Calculated properties

- Zr$_{2}$SnPtS$_{8}$ [C2/m]: GGA-PBEsol (remark: doubtful: it includes the strain energy of another functional's geometry) mixing enthalpy with respect to Imma ZrSnS$_{4}$ and Imma ZrPtS$_{4}$ -9.097 meV/atom